[SCAN] Li2PbGeS3Se (Cm) (remark: doubtful: it includes the strain energy of another functional's geometry): ΔEf = -0.92 eV per atom